Computed values

PBE0-D3(BJ)//ωB97X-D3(BJ) predicts that gaseous CoHI(CO)2(NO) (remark: spin-contaminated) has an energy of the triplet relative to the singlet of 54.7 kJ/mol. r2SCAN meta-GGA predicts that Co interstitial in hydrogenated amorphous silicon nitride (a-SiN:H, 20 at.% H) (ground-state site in each structural model, averaged over models) (remark: not checked against measurements; the glass is a bond-switching model; the guest binds to a flaw of the glass in some cells; charge or spin leaves the guest in some cells; an electronic state is unsure; inside a band) has a transition level above valence band (+3/+2) of -0.63 eV.